- amorphous InGaZnO4 of low density (5.24 g/cm³), O atom (bonded to 2 In and 2 Zn; 3.68 Å from the defect) at an O vacancy (charge 0; the missing O was bonded to 1 In, 1 Ga and 1 Zn; nearest metals In at 1.4 Å, Ga at 1.4 Å, Zn at 2.6 Å, Zn at 3.4 Å and Zn at 3.5 Å): DFT (r2SCAN) (remark: not checked against measurements; a learned potential made the glass; with the core hole its sign may differ) initial-state O 1s binding-energy shift (relative to its element's mean in the defect-free film) -0.13 eV, initial-state O 1s binding-energy shift (relative to the same atom without the defect) 0.07 eV